First-principles data

| Compound | Space group | Case | Functional | Remark | Result |
|---|---|---|---|---|---|
| MgPbZn₂Te₄ | #115 | - | r2SCAN | - | hole effective mass m_h* harmonically averaged over directions 0.704 m0 |
| Pb₆SeS₂Te₃ | #157 | - | HSE06 | - | computed energy band gap 1.45 eV |
| Pb₂HfTiO₆ | #99 | - | PBEsol | - | computed lowest direct band-gap energy E_dir 2.760 eV |
| Mg3Zn2O5 | R-3m | -1.5% biaxial strain in the (0001) plane | PBE | - | volume 9.6 A^3/atom |
| CdInGaO₄ | #74 | -2.25% biaxial strain in the (100) plane, other dimensions held | PBE | - | computed lowest direct band-gap energy E_dir 1.209 eV |
| KSrNbTaO6 | F-43m | - | MACE-MPA-0 (machine-learned potential) | - | polycrystalline longitudinal sound velocity 6.828 km/s; transverse sound velocity v_t of the polycrystalline aggregate 3.815 km/s; elastic Debye temperature θ_D 532.8 K |
| HAsTe3 | R-3 | - | r2SCAN | - | average DOS within approximately ±0.2 eV of the Fermi level 0.448 states/eV per atom |
| CdZnO₂ | #156 | +1.2% biaxial strain in the (0001) plane | PBEsol | - | unit-cell parameter a 3.414 Å; unit-cell edge length c 5.564 Å; ρ_calc 6.205 g/cm^3; mean nearest-neighbor separation 2.022 Å; shortest Zn–X distance (X in the first shell) 1.942 Å; maximum distance from Zn to its first-shell neighbors 2.043 Å |
| Zr3Si3N8 | P-6 | - | PBE | - | unit-cell parameter a 8.399 Å; unit-cell edge length c 3.173 Å; ρ_calc 4.026 g/cm^3; mean nearest-neighbor separation 1.845 Å; shortest Zr–X distance (X in the first shell) 2.010 Å; maximum distance from Zr to its first-shell neighbors 2.121 Å |
| CdCO | #24 | +3% biaxial strain in the (001) plane | PBEsol | doubtful | average DOS within approximately ±0.2 eV of the Fermi level 0.072 states/eV per atom |
| Cd2AsBr | R3m | - | PBE0 | - | computed lowest direct band-gap energy E_dir 0.302 eV |
| WTiO4 | Cmmm | at 4 GPa | PET-OMAD-S (machine-learned potential) | - | volume 10.6 A^3/atom |
| Co₃NiCu₂ | #8 | +1% uniaxial strain along [010] | PBE | - | volume 11.3 A^3/atom |
| Hf₂Mn₃CuBi₃ | #193 | - | PBE | - | volume 20.0 A^3/atom |
| BiInSe₃ | - | isolated sheet | r2SCAN | - | electron affinity χ 5.14 eV |
| tantalum phosphide | #187 | - | revPBE | - | average DOS within approximately ±0.2 eV of the Fermi level 0.150 states/eV per atom; average Fermi velocity 4.020 10⁵ m/s |